Computed values

| formula | case | functional | remark | Ga 1s binding energy shift in the initial-state approximation, relative to the Ga mean in the pristine film [eV] | initial-state Ga 1s core-level binding energy shift relative to the same atom in the defect-free structure [eV] |
|---|---|---|---|---|---|
| amorphous GaZnO_x (Ga/Zn = 2/1) | Ga atom (bonded to 4 O; 3.88 Å from the defect) at an O vacancy holding one H (charge +1; as H on metal; the missing O was bonded to 3 Ga; nearest metals Ga at 1.8 Å, Ga at 1.9 Å, Ga at 2.9 Å, Ga at 3.5 Å and Zn at 3.5 Å) | r2SCAN | not checked against measurements; a learned potential made the glass; without the cell's charged background, about 0.2 eV higher per unit of positive charge; with the core hole its sign may differ | -0.17 | 0.05 |
| amorphous multicomponent oxide with In, Ga and Zn cations in a mole ratio of 1:4:1 | Ga atom (bonded to 5 O; 3.88 Å from the defect) at interstitial H (charge -1; as H on metal; nearest metals Ga at 1.7 Å, Zn at 1.8 Å, Ga at 2.8 Å, Ga at 3.0 Å and Ga at 3.1 Å) | r2SCAN | not checked against measurements; a learned potential made the glass; usually not the lowest form at this charge; without the cell's charged background, about 0.2 eV higher per unit of positive charge; with the core hole its sign may differ | -0.42 | -0.01 |